[DFT (PBEsol)] Zr3Mn3Co3Si2Ge (Imm2, no. 44): formation energy = -0.44 eV/atom
[DFT (r2SCAN)] SrPtAs2O8 (C2/m, no. 12): volume = 13.7 Å³/atom
[DFT (r2SCAN)] MoIr (P4/mmm, no. 123): density of states within about 0.2 eV of the Fermi level = 0.468 states/eV per atom, mean Fermi velocity = 7.855 10⁵ m/s, shear modulus (Hill average) = 191.1 GPa, Young's modulus (Hill average) = 481.6 GPa, elastic constant C11 = 672.8 GPa, elastic constant C12 = 96.16 GPa
[hybrid DFT (HSE06)] Ga4NSbPAs (I-4, no. 82): hole mass (harmonic mean over directions) = 0.577 m_e, energy of mixing from Ga4NP2As and Ga4NSb2As in the I-42m structure = 13.82 meV/atom
[DFT (PBEsol)] Cs3AuIBr (Imm2, no. 44): highest zone-centre vibration of the computed cell = 84.63 cm⁻¹, energy of mixing from Cs3AuI2 and Cs3AuBr2 in the Immm structure = 3.764 meV/atom
[r2SCAN+D3(BJ)] Hf3S4Se2 (P3m1, no. 156): formation energy = -1.78 eV/atom
[SOGGA11-X] Co2SbAsSe2 (P21, no. 4): theoretical band gap = 3.16 eV
[MACE-MPA-0 (machine-learned potential)] RbLiO6 (C2/m, no. 12) (remark: doubtful: it relaxed to a cell whose proportions differ from the given one's by over 8%): formation energy = -0.79 eV/atom